First-principles data

ordered B2CTe0.25Se0.75, two-dimensional crystal | PET-OMat-S (machine-learned potential) (remark: doubtful: the cell and its end members may not have kept one structure) | E_mix (reference: B2CTe and B2CSe sheets of the same type): -5.077 meV/atom